Formula, System, Theory, Remark, Infrared intensity per cell for polarization perpendicular to the surface [km/mol]
amorphous SiO2 slab bearing 4.1 OH per square nanometer of surface, "band of the Si-O stretch of OH bonded to Si (the lower in wavenumber of 2 such; 2 modes per cell) at the reacting site after the step O-H* + SiMe3(OMe) → O-SiMe2(OMe)* + CH4, simulation cell of 1.5 nm²", rev-vdW-DF2, "not checked against measurements; one small patch, and a learned potential made the glass; the product may have lower forms", 27